Calculated properties

Bi(HF)(BF$_{4}$)$_{2}$F (space group P2$_{1}$/m) / r2SCAN+rVV10 / nearest neighbours (H–F) 0.98 Å / nearest neighbours (B–F) 1.35 Å / nearest neighbours (Bi–F) 2.19 Å
Yb2Cu2Al (space group Immm) / DFT-r2SCAN / nearest neighbours (Cu–Cu) 2.53 Å / nearest neighbours (Cu–Al) 2.56 Å / nearest neighbours (Yb–Cu) 2.95 Å
Sc2Ni3Sn2 (space group R3m) / DFT-r2SCAN / nearest neighbours (Sc–Ni) 2.63 Å / nearest neighbours (Ni–Sn) 2.64 Å
SrPtSn (space group C2/m) / DFT-r2SCAN / nearest neighbours (Pt–Sn) 2.64 Å / nearest neighbours (Sr–Pt) 3.01 Å
Cu$_{2}$NiO$_{4}$ (space group C2/m) / r2SCAN+U / nearest neighbours (Cu–O) 1.82 Å / nearest neighbours (Ni–O) 1.93 Å
CaIrBO$_{5}$ (space group P$\bar{1}$) / DFT-r2SCAN / nearest neighbours (B–O) 1.45 Å / nearest neighbours (Ir–O) 1.87 Å / nearest neighbours (Ca–O) 2.24 Å
CaZnInBr$_{5}$ (space group C2/c) / r2SCAN+rVV10 / nearest neighbours (Zn–Br) 2.41 Å / nearest neighbours (Ca–Br) 2.77 Å / nearest neighbours (In–Br) 3.11 Å
π-tin monosulfide (space group P2$_{1}$3) / r2SCAN+rVV10 / nearest neighbours (Sn–S) 2.61 Å
PtSb (space group P2$_{1}$/m) / DFT-r2SCAN / nearest neighbours (Pt–Sb) 2.72 Å
Hf$_{2}$ZrO (space group Pnna) / DFT-r2SCAN / nearest neighbours (Hf–O) 2.26 Å / nearest neighbours (Zr–O) 2.31 Å
Sr$_{3}$Zn$_{3}$In (space group Cmcm) / DFT-r2SCAN / nearest neighbours (Zn–Zn) 2.65 Å / nearest neighbours (Zn–In) 2.85 Å / nearest neighbours (Sr–Zn) 3.25 Å
CaMnO$_{2}$ (space group Fd$\bar{3}$m) / r2SCAN+U / nearest neighbours (Mn–O) 2.27 Å / nearest neighbours (Ca–O) 2.35 Å
CrPd$_{4}$Au (space group C2/m) / DFT-r2SCAN / nearest neighbours (Pd–Pd) 2.76 Å / nearest neighbours (Cr–Pd) 2.77 Å / nearest neighbours (Pd–Au) 2.77 Å
Mg$_{4}$Pd$_{2}$InGa (space group P$\bar{6}$m2) / DFT-r2SCAN / nearest neighbours (Pd–Ga) 2.61 Å / nearest neighbours (Pd–In) 2.61 Å / nearest neighbours (Mg–Pd) 2.80 Å
Li$_{3}$Y$_{2}$TiS$_{6}$ (space group C2/m) / DFT-r2SCAN / nearest neighbours (Ti–S) 2.50 Å / nearest neighbours (Li–S) 2.62 Å / nearest neighbours (Y–S) 2.71 Å
RbBi3O4I2 (space group Amm2) / DFT-r2SCAN / nearest neighbours (Bi–O) 2.20 Å / nearest neighbours (Rb–O) 2.83 Å / nearest neighbours (Bi–I) 3.54 Å / nearest neighbours (Rb–I) 3.55 Å
Sr$_{2}$InGaSe$_{5}$ (space group Cmc2$_{1}$) / r2SCAN+rVV10 / nearest neighbours (Ga–Se) 2.36 Å / nearest neighbours (In–Se) 2.61 Å / nearest neighbours (Sr–Se) 3.09 Å
InGaAl2Br8 (indium gallium aluminum bromide) (space group P-3m1) / r2SCAN+rVV10 / nearest neighbours (Al–Br) 2.27 Å / nearest neighbours (Ga–Br) 3.07 Å / nearest neighbours (In–Br) 3.37 Å
V(SO$_{4}$)$_{2}$Cl (space group C2/m) / r2SCAN+rVV10 / nearest neighbours (S–O) 1.41 Å / nearest neighbours (V–O) 1.91 Å / nearest neighbours (Cl–O) 2.92 Å
Ca$_{2}$PbNpO$_{6}$ (space group R3) / r2SCAN+U / nearest neighbours (Np–O) 2.08 Å / nearest neighbours (Ca–O) 2.31 Å / nearest neighbours (Pb–O) 2.41 Å
Ni$_{2}$RhGe (space group Fmmm) / DFT-r2SCAN / nearest neighbours (Ni–Ge) 2.41 Å / nearest neighbours (Rh–Ge) 2.48 Å / nearest neighbours (Ni–Ni) 2.53 Å
La$_{2}$Mg$_{6}$Ge$_{3}$ (space group P$\bar{6}$2m) / DFT-r2SCAN / nearest neighbours (Mg–Ge) 2.65 Å / nearest neighbours (La–Ge) 3.36 Å
Rb2OsCl6 (space group I4/mmm) / r2SCAN+rVV10 / nearest neighbours (Os–Cl) 2.31 Å / nearest neighbours (Rb–Cl) 3.44 Å
La$_{5}$CoRe$_{3}$O$_{16}$ (space group P$\bar{1}$) / r2SCAN+U / nearest neighbours (Re–O) 1.90 Å / nearest neighbours (Co–O) 2.08 Å / nearest neighbours (La–O) 2.40 Å